DFT results

Au6CuInSn8 (space group P-3m1) was studied in r2SCAN, where its lattice parameter a equals 4.273 Å and its cell parameter along the c axis equals 23.83 Å.